Calculated properties

r2SCAN+rVV10 gives zinc blende ZnO with Li on 16.7% of the cation sites and In on 16.7% of the cation sites (stress-free, one quasi-random Zn32Li8In8O48 cell) a CN_eff(O) of 4.0 and a mean bond length of oxygen atoms of 1.985 Å. r2SCAN+rVV10 predicts that polar orthorhombic Hf$_{0.75}$Zr$_{0.25}$O$_2$ (space group 29) with cation-site Y at 12.5% and compensating O vacancies on 3.12% of the O sublattice (zero stress, one Hf$_{21}$Zr$_7$Y$_4$O$_{62}$ special quasirandom structure (SQS)) has a CN_eff(O) of 3.4 and a mean bond length of oxygen atoms of 2.141 Å. r2SCAN+rVV10 gives Ca:Hf$_{0.5}$Zr$_{0.5}$O$_2$ in the antipolar Pbca phase, 6.25 cation% Ca, with compensating V_O on 3.12% of O sites (coherent with the (001) plane of the polar phase at -2% biaxial strain, in its own most stable orientation, one SQS supercell (Hf$_{15}$Zr$_{15}$Ca$_2$O$_{62}$)) a CN_eff(O) of 3.4 and a mean bond length of oxygen atoms of 2.136 Å. r2SCAN+rVV10 gives polar orthorhombic Hf$_{0.5}$Zr$_{0.5}$O$_2$ (space group 29) with cation-site Sc at 12.5% and compensating O vacancies on 3.12% of the O sublattice (coherent with the (111) plane of the polar phase at -2% biaxial strain, in its own most stable orientation, one SQS supercell (Hf$_{14}$Zr$_{14}$Sc$_4$O$_{62}$)) (remark: the best-oriented polar phase is strongly distorted) a CN_eff(O) of 3.5 and a mean bond length of oxygen atoms of 2.127 Å.